Calculated properties

When YNi4Sb2 in I4/mcm is calculated with DFT-r2SCAN, the net magnetization is 0.00 μ_B/atom.
We ran DFT-r2SCAN on a B2FeNiW2(112) slab in Pmn2_1, No. 31 and found that its surface energy is 3.13 J/m2.
We ran DFT-HSE06 on TlSe-type TlInS2 in I4/mcm and found that its formation energy from the elements is -0.60 eV atom⁻¹.
We ran DFT-r2SCAN on hexagonal close-packed Ir and found that its crystal density is 22.38 g/cm3, its E_compound − E_competing phases is 90 meV per atom, its E_coh is 7.03 eV atom⁻¹ and its total DOS at the Fermi energy is 1.11 per eV per atom. In the lab, Ir (cubic, Fm-3m) shows a density of 22.5 g/cm³. In the lab, Ir (fcc, Fm-3m) shows a cohesive energy of 6.94 eV per atom.
We ran HSEsol on Mg6PdTi5Br36 in P321 and found that its atomic volume is 29.1 A^3/atom.
We ran r2SCAN+D4 on Ra2S in P-3m1, No. 164 and found that its shear modulus is 6 GPa and its elastic modulus (E) is 16 GPa.
We ran r2SCAN+D4 on LiB24N24 in P-31m and found that its K0 is 148 GPa.
When a Cr23C6-type B6Fe23(111) slab in Fm-3m, No. 225 is calculated with DFT-r2SCAN, the r²SCAN ΔE_ads(H) is -0.65 eV, the r²SCAN ΔE_ads(S) is -2.69 eV and the E_ads(H) − E_ads(S) (r2SCAN) is 2.04 eV.
When NiO8Re2 in P-3m1, No. 164 is calculated with r2SCAN+U+rVV10 (remark: the magnetic order is undecided), the net magnetization is 0.18 μ_B/atom.
We ran DFT-r2SCAN on a CO4Th3(10-17) slab in R-3m, No. 166 and found that its surface energy is 1.12 J/m2.
We ran the study of a defect in DD-RSH-CAM (with r2SCAN+rVV10's lattice and size correction) on a F monovacancy in CdFIn3O5 in I2_12_12_1, No. 24 and found that its depth of the defect donor level below the conduction band edge (DD-RSH-CAM functional) is 0.09 eV and its depth of the deepest F vacancy level from the nearest band edge (DD-RSH-CAM) is 0.09 eV.
We ran DFT-r2SCAN on δ-Al3Ni2 and found that its atomic volume is 13.5 A^3/atom.